DFT results

S vacancy near the interface of an amorphous Al2O3 layer on a MoS2 monolayer, z = 1.5 Å into the ML MoS2 from interface 1, site with 3 Mo nearest neighbours by HSE06+D3(BJ) (remark: one site in one model; shallow levels aren't counted; a broken-symmetry spin state) => energetically favoured charge state with the Fermi level at the valence-band maximum of single-layer MoS2 1 e, stable charge state with the Fermi level at the conduction band minimum of monolayer MoS2 -2 e